Calculated properties

GeSb4S7 (P21/m), (001) surface, ending in S over Sb, from the bulk band edges
functional: HSE
valence band maximum below the vacuum level: 5.8 eV

Ag₂F₈GeSr(101) (P2/m, monoclinic), top layer F, then F, from the bulk band edges
functional: HSE
valence band maximum below the vacuum level: 7.5 eV

Ca₂O₈Ti₃(100) (C2/m, monoclinic), top layer Ca, then 4 O, from the bulk band edges
functional: HSE
valence band maximum below the vacuum level: 4.5 eV

CuAu-ordered InAlAs2 (P-4m2), (100) surface, ending in InAs over AlAs, from the bulk band edges
functional: HSE
valence band maximum below the vacuum level: 5.4 eV

Cu2Fe2Ge4O13 (P21/m), (010) surface, ending in half a plane of Cu over Fe, 4 O, Ge4O5, 4 O, Fe, 2 Cu and Fe, from the bulk band edges
functional: HSE
valence band maximum below the vacuum level: 8.6 eV

AgGaSeTe(110) (Cc, monoclinic), top layer Te, then Ga, from the bulk band edges
functional: HSE
valence band maximum below the vacuum level: 5.6 eV

BaSc2Si3O10 (P21/m), (100) surface, ending in 2 O over O, from the bulk band edges
functional: HSE
valence band maximum below the vacuum level: 7.6 eV

AlGeO3 (P-31m), (0001) surface, ending in Ge over 3 O, from the bulk band edges
functional: r²SCAN
valence band maximum below the vacuum level: 6.5 eV

La₃NS₃(001) (Pnma, orthorhombic), top layer a half layer of S, then S, from the bulk band edges
functional: HSE
valence band maximum below the vacuum level: 6.0 eV

Cu₂HfTe₃(201̄) (C2/m, monoclinic), top layer Te, then Te and Hf, from the bulk band edges
functional: r²SCAN
valence band maximum below the vacuum level: 4.5 eV

CaO₆SiTe(0001) (P312, trigonal), top layer a half layer of Ca, then 3 O, from the bulk band edges
functional: HSE
valence band maximum below the vacuum level: 5.9 eV

hexagonal Al₄C₄Si(213̄0), top layer Al₃C₂, then Al₂Si₂C₄, from the bulk band edges
functional: r²SCAN
valence band maximum below the vacuum level: 4.7 eV